Simulation summary

We ran r2SCAN+rVV10 on HgInSeCl [P3m1] and found that its In–Cl nearest-neighbor distance is 2.33 angstrom, its In–Se nearest-neighbor distance is 2.61 angstrom and its Hg–Cl nearest-neighbor distance is 3.52 angstrom.
We ran r²SCAN on triclinic disilver dimolybdate and found that its rigidity modulus is 17.9 GPa, its Young's modulus E is 49.0 GPa, its Poisson ratio is 0.37, its density is 5.90 g/cm^3, its bulk modulus under hydrostatic loading is 51.0 GPa and its universal anisotropy is 1.6.
We ran r²SCAN on trigonal Ca1 Ga2 Pd2 Y1 [P-3m1] and found that its hyperbolic window width is 0.00 eV and its average interband ε₂ between 800 and 2500 nm is 27.
We ran r2SCAN+U on tetragonal F6 Li1 Ni1 Rb2 [I4/mmm] and found that its electron effective mass is 10.00 m_e.
When tetragonal Ca1 Zn8 [I4/mmm] is calculated with r²SCAN, the hyperbolic window width is 0.00 eV and the average interband ε₂ between 800 and 2500 nm is 82.
When orthorhombic Ni2 Ti3 [Pmmm] is calculated with r²SCAN, the formation energy is -0.28 eV atom⁻¹.
When trigonal Co1 O6 Pt1 Sb1 [P-31c] is calculated with r2SCAN+U, the Co 3d projected DOS at the Fermi level (states/eV per Co atom) is 0.43, the Pt 5d projected DOS at the Fermi level (states/eV per Pt atom) is 0.68, the Sb 5s projected DOS at the Fermi level (states/eV per Sb atom) is 0.008, the Sb 5p projected DOS at the Fermi level (states/eV per Sb atom) is 0.019 and the O 2p projected DOS at the Fermi level (states/eV per O atom) is 0.31.
We ran r2SCAN+rVV10 on cubic Sb4 Th3 [I-43d] and found that its me* (DOS) is 0.47 m_e, its effective DOS Nc (T = 300 K) is 8e+18 cm⁻³, its splitting between the lowest and second-lowest conduction bands is 0.00 eV, its hole effective mass is 0.61 m_e, its hole DOS effective mass is 4.4 m_e and its valence band effective density of states Nv at 300 K is 2.3e+20 cm⁻³.